First-principles data

crystal & case & functional & remark & transition-state energy relative to the separated reactants [eV] & reaction barrier from the adsorbed state [eV] & shift of the transition-state energy by the inhibitor, inhibited less uninhibited surface, each at its best site [eV] \\
\hline
bare Ru(0001) & reaction HfCpCl3 → C5H4Cl3Hf* + H* (by C-H scission; HfCpCl3 = trichloro(cyclopentadienyl)hafnium) at a full inhibitor layer of acetic acid (bound by AcOH → C2H3O2* + ½ H2; 7.6 per nm²), 1.57 nm² cell & optB88-vdW//r2SCAN+rVV10 & not checked against measurements; a surface atom is drawn up, over an unknown barrier; from a constrained structure, not a true saddle; the inhibitors move aside, over an unknown barrier & 5.71 & 6.26 & 7.43 \\